Calculated properties

We ran PBEsol ΔSCF on r²SCAN+rVV10 geometries on a Mo atom (in ClMoO2; bonded to 2 O and Cl, and to 2 Cu of the surface) of the adsorbed product of the step MoO2Cl2 → MoO2Cl* + Cl* on pristine Cu(110) (coverage 0.93 per nm²) (remark: not checked against measurements; not fully relaxed in its magnetic state; the product may have lower forms; less sure for a transition metal in a compound) and found that its Mo 3d5/2 CLS (reference: Mo bonded to 2 O and 2 Cl in MoO$_2$Cl$_2$ gas, adsorbate-free surface WF added) is -5.65 eV.
We ran r²SCAN ΔSCF on r²SCAN+rVV10 geometries on a Mo atom (bonded to 6 C, and to 2 Cu of the surface) of intact adsorbed Mo(CO)6 on clean (111) surface of Cu$_2$O (coverage 0.81 per nm²) (remark: not checked against measurements; another termination may be more stable; the surface is metastable, as it has a lower form; partly dissociated, with a bond stretched by over 18%; includes a rearrangement of the slab; a bond of the surface opens; less sure, as electrons probably drifted into a level that the hole pulls down; less sure for a transition metal in a compound) and found that its Mo 3d5/2 XPS binding-energy shift relative to Mo bonded to 6 C in gas-phase molybdenum hexacarbonyl is -1.01 eV and its final-state (screening) part of the Mo 3d5/2 shift (relative to Mo bonded to 6 C in gaseous hexacarbonylmolybdenum) is -1.74 eV.
We ran PBEsol ΔSCF on r²SCAN+rVV10 geometries on a Mo atom (bonded to 2 O and 2 Cl, and to Ge of the surface) of intact adsorbed MoO2Cl2 on bare Si$_{0.5}$Ge$_{0.5}$(100) in the p(2×2) buckled-dimer reconstruction (coverage 0.82 per nm²) (remark: not checked against measurements; one random arrangement of the alloy; at best metastable, as a reacted form is lower; less sure, as electrons probably drifted into a level that the hole pulls down; less sure for a transition metal in a compound) and found that its ΔBE(Mo 3d5/2) vs. Mo bonded to 2 O and 2 Cl in MoO$_2$Cl$_2$(g) is -4.12 eV.